DFT results

180° wall between polar domains on the (314̄0) plane of wurtzite ZnO, an IDB* with a kink every 3½ cells, whose step moves those kinks / HSE06 on r2SCAN+rVV10 geometries (remark: not checked against measurements; small changes of the gap are unreliable) / theoretical band gap (of a single domain, on the supercell's k-mesh) 2.52 eV / theoretical band gap (with the walls, on the supercell's k-mesh) 2.53 eV / valence band edge relative to a single domain's 0.03 eV / conduction band edge relative to a single domain's 0.03 eV
neutral Sr atom interacting with a neutral La atom in vacuum, lowest electronic state found, relative to the separate atoms / scalar-relativistic ωB97M-V (remark: not checked against measurements) / interaction energy (2.4 Å apart) 1.768 eV / interaction energy (2.6 Å apart) 0.971 eV / interaction energy (2.8 Å apart) 0.425 eV / interaction energy (3 Å apart) 0.145 eV